compound  space group  case  functional  result
LaYTl2Te2S2  P2/m  -  BEEF-vdW  volume 34.2 Å3/atom
AlHf₂Rh₆Sc₃  Immm  (010) biaxial strain, ε = -2.4%  r2SCAN  longest center-to-vertex distance in the Al coordination polyhedron 2.777 Å; lattice strain perpendicular to the (010) planes 4.893 %
inverse perovskite InNSc₃  -  uniaxial [111] strain of -3%  WC  density of states within about 0.2 eV of the Fermi energy 0.466 states/eV per atom
LaHBr2  R3m  on the lattice of LaHCl2  rVV10  min. optical phonon freq. at Γ (imag. as negative) 116.1 cm-1
Al₄CuPdSc₂  Amm2  cell parameters taken from Y₂PdCuAl₄  HSE06  density of states within about 0.2 eV of the Fermi energy 0.252 states/eV per atom
Cu₂HgSe₄Si  I4̄2m  -  HISS  orientationally averaged effective hole mass (harmonic average) 0.314 m_0
AlPtZr  P6₃/mmc  -  r2SCAN+SOC  volume 17.2 Å3/atom
MnPd₂Pt  P4/mmm  -  PBEsol  elastic modulus C12 160.2 GPa; elastic modulus C13 172.2 GPa; elastic modulus C33 279.0 GPa; elastic modulus C44 111.5 GPa; largest local spin magnetic moment μ_spin 3.784 μB; Poisson's ratio (Voigt–Reuss–Hill average) 0.323